DFT results

r2SCAN+rVV10 gives Ca-doped polar orthorhombic ZrO2 (Pca2₁) with Ca on 6.25% of cation sites and charge-compensating vacancies on 3.12% of O sites (+2% biaxial strain relative to the polar phase's (001) plane, lowest-energy orientation for this phase, one Zr30Ca2O62 SQS cell) a mean Bader charge of Ca of 1.60 e, a mean Bader charge of Zr of 2.68 e and a mean Bader charge of O of -1.35 e.